## Ba2AuScCl8 in P4mm
PBE results
remark: doubtful: it includes the strain energy of another functional's geometry
heat of formation: -1.84 eV/atom

## ordered Cd0.25Zn0.75O in P-4m2
r2SCAN results
heat of formation: -1.52 eV/atom